Computed values

Within LAK, D8m Mo₅Si₃ (remark: not checked against measurements) is found to have an areal ballistic conductance for transport normal to the (001) plane of 0.418 ×10¹⁵ S/m², an areal ballistic conductance for transport normal to the (100) plane of 0.492 ×10¹⁵ S/m², an areal ballistic conductance for transport normal to the (110) plane of 0.456 ×10¹⁵ S/m², an areal ballistic conductance for transport normal to the (101) plane of 0.437 ×10¹⁵ S/m², an areal ballistic conductance for transport normal to the (111) plane of 0.445 ×10¹⁵ S/m² and an orientation-averaged ballistic conductance per unit area of 0.462 ×10¹⁵ S/m².
An O atom (bonded to 3 In at 2.03 to 2.19 Å) in a-In–Ga–Zn–O with cation ratio In:Ga:Zn = 10:1:1 (defect-free, quenched sample 3) was studied in HSE06 on r2SCAN geometries (remark: such values missed their lab check; a learned potential made the glass), where its ¹⁷O quadrupolar coupling constant C_Q equals 3.64 MHz.